Simulation summary

We ran r2SCAN on K3IF8 (I4/mmm) and found that its field gradient Vzz (I) is -0.092 ×10²¹ V/m², its field gradient's asymmetry (I) is 0.00, its quadrupole coupling size (I) is 1.53 MHz, its highest NQR line (I) is 0.459 MHz, its field gradient Vzz (F) is 13.9 ×10²¹ V/m² and its field gradient's asymmetry (F) is 0.02.

We ran r2SCAN on HfNi11P (C2/m) and found that its states at the Fermi level is 1.01 per eV per atom.